Vacancy-trapped oxygen in cubic wolfram [Im-3m] (O coordinated by 5 W, vacancy formation energy included, O from H2O releasing H2) was studied in r2SCAN (remark: not checked against measurements), where its energy of solution ΔE_sol (ZPE not included) equals 3.61 eV and its E_sol (with ZPE) equals 3.38 eV.